DFT results

## baddeleyite (zirconium(IV) oxide), Zr-site Ti, charge +1, spin 1/2, about C1 symmetry, nucleus: Zr with 7 O at 2.04 to 2.26 Å, 2.26 Å from the atom with the most spin
DD-PBE0 on HSE06 geometries results
remark: hardly checked against measurements for such a metal; a lower, rearranged state exists; the isotropic part lacks core polarization
Zr-91 spin-dipolar hyperfine constant A_dip (A∥ = A_iso + 2A_dip): 0.45 MHz